Formula, System, Theory, "l_av(Hf), domain interior [angstrom]", "l_av(Zr), domain interior [angstrom]", Mean bond length of Hf at the wall [angstrom], Mean bond length of Zr at the wall [angstrom], Mean Hf bond length at the transition state for domain-wall motion [angstrom], Mean Zr bond length at the transition state for domain-wall motion [angstrom]
the 180° domain wall on (110) in polar orthorhombic (Pca21) Hf0.5Zr0.5O2, "with the tetragonal pattern reversed and the polar layers shifted by half a cell, cations ordered in planes that alternate along c", r2SCAN+rVV10, 2.144, 2.160, 2.146, 2.162, 2.154, 2.161